Calculated properties

At the PBEsol level, Cl randomly substituted for Al in TiAl3 [I4/mmm, tetragonal] (D0₂₂ structure, 6.2 defects per 100 lattice sites, i.e. 8% of the Al sublattice) shows a closest Cl···Cl contact of 2.81 angstrom, a d_min(Cl–Ti) of 2.38 angstrom, a d_min(Cl–Al) of 2.53 angstrom, a closest Ti···Ti contact of 3.24 angstrom, a d_min(Ti–Al) of 2.61 angstrom and a closest Al···Al contact of 2.58 angstrom.